DFT results

r²SCAN+rVV10 run on bare (111)-oriented aluminum surface, surface Al atom (bonded to 9 Al, and to W of the adsorbate; level with the adsorbate-free surface's top heavy atom; one of 2 alike) beside the adsorbed product of the step WCl5 → WCl4* + Cl*, adsorbed at an areal density of 0.91/nm² (remark: the product may have lower forms) finished: length of the shortest aluminum–aluminum bond = 2.75 Å, length of the longest aluminum–aluminum bond = 3.01 Å, Al–W(ads) bond length = 2.59 Å